Computed values

Ba<sub>5</sub>As<sub>3</sub> [P6<sub>3</sub>/mcm, No. 193], +4.5% equibiaxial strain in (0001), other strain components zero by r²SCAN -> average nearest-neighbour interatomic distance 3.467 Å, distance from arsenic to the closest atom in its first coordination shell 3.410 Å, longest As bond length in the first coordination shell 3.637 Å
Y<sub>6</sub>As<sub>2</sub>SbBi<sub>3</sub> [C2/m, No. 12], -4.5% [100] uniaxial strain, lateral dimensions fixed by r²SCAN -> average nearest-neighbour interatomic distance 2.900 Å, distance from arsenic to the closest atom in its first coordination shell 2.820 Å, longest As bond length in the first coordination shell 2.979 Å